DFT results

formula	system	theory	remark	result
AlH3(N(CH3)3) adsorbed on Ir(111) precovered with 3.1 acac per nm²	1.61 nm² cell, acac: acetylacetonate	r²SCAN+rVV10//rev-vdW-DF2	the same calculation in rev-vdW-DF2 missed its lab check on clean surfaces; a bond is so stretched that an adsorbate may be little more than its pieces; the layer rearranges into a higher form than its reference, and a lower one may exist; an adsorbed state may be short-lived; it may split as it lands; the layer has a lower arrangement that the search missed; the search may have missed a lower arrangement of the layer	adsorption energy ΔE_ads (exothermic negative) -4.12 eV
RhCl(PF3)2 on B/Rh(211) at an B precoverage of 11.2 atoms/nm²	slab area 1.78 × 10⁻¹⁴ cm² per cell	rev-vdW-DF2	this method missed its lab check on clean surfaces; the surface itself rearranges; a bond is so stretched that an adsorbate may be little more than its pieces; it may split as it lands	adsorption energy ΔE_ads (exothermic negative) -4.08 eV
Si2Cl6/CoSi(100) (Co/Si termination, Cp precoverage 1.9 nm⁻²)	slab area 1.56 × 10⁻¹⁴ cm² per cell	optB88-vdW//rev-vdW-DF2	the same calculation in rev-vdW-DF2 missed its lab check on clean surfaces	adsorption energy ΔE_ads (exothermic negative) -2.06 eV
atomic Cl adsorbate on the Si termination of CoSi2(111) after preadsorption of N to an areal density of 5.4 atoms/nm²	slab area 1.12 × 10⁻¹⁴ cm² per cell	optB88-vdW//rev-vdW-DF2	the same calculation in rev-vdW-DF2 missed its lab check on clean surfaces; the surface itself rearranges; the layer rearranges into a lower form than its reference; may include a further rebuilding of the surface; the layer is metastable	adsorption energy ΔE_ads (exothermic negative) -3.32 eV; weakening of adsorption relative to the clean surface (positive if weaker) -0.17 eV
EtSH adsorbed on α-cristobalite SiO2(101) with 4.9 Si-H per nm²	0.61 intact molecules per nm²	HSE06-D3//r²SCAN+rVV10	not checked against measurements	adsorbate binding energy Eb (more negative = stronger binding) -0.37 eV
Al(C2H5)3* on acac-precovered NiAl(110) (mixed Al–Ni termination, 2.4 acac ligands/nm²)	1.64 nm² cell, acac: acetylacetonate	RPBE//rev-vdW-DF2	the same calculation in rev-vdW-DF2 missed its lab check on clean surfaces	adsorption energy ΔE_ads (exothermic negative) 2.69 eV
Ti(OiPr)4 adsorbed on hydroxylated β-Ga2O3(010), with 5.8 terminal OH and 5.8 bridging OH per nm²	0.49 intact molecules per nm²	ωB97M-V//r²SCAN+rVV10	not checked against measurements	adsorbate binding energy Eb (more negative = stronger binding) -1.99 eV
CH3CH(CH3)OH on Ru(0001) with 1.3 DMBD nm⁻² preadsorbed	1.59 nm² cell, dmbd: 2,3-dimethylbutadiene	rev-vdW-DF2	this method missed its lab check on clean surfaces	adsorption energy ΔE_ads (exothermic negative) -0.81 eV
H2 adsorbed on Al-terminated Al3Ta(110) precovered with 21.5 H per nm²	1.4 nm² cell	rev-vdW-DF2	this method missed its lab check on clean surfaces; the layer is metastable	adsorption energy ΔE_ads (exothermic negative) -0.09 eV; weakening of adsorption relative to the clean surface (positive if weaker) -0.03 eV
CoCp2 adsorbed on bare rutile TiO2(110)	coverage 0.87 per nm², intact	RPBE-D3//r²SCAN+rVV10	not checked against measurements; the gap nearly closes, so it's sensitive to the cell and method; depends on the slab's thickness	adsorbate binding energy Eb (more negative = stronger binding) -1.62 eV
Mo(N(CH3)2)4 adsorbed on Si-terminated tetragonal MoSi2(112) precovered with 4.8 H per nm²	1.65 nm² cell	rev-vdW-DF2	this method missed its lab check on clean surfaces	adsorption energy ΔE_ads (exothermic negative) -3.20 eV
Pt(CH3)2(CO)2/Pt(111)	-	rev-vdW-DF2	this method missed its lab check	adsorption energy ΔE_ads (exothermic negative) -2.74 eV; formation energy referenced to solid Pt and gas-phase CH4, H2O and H2 3.54 eV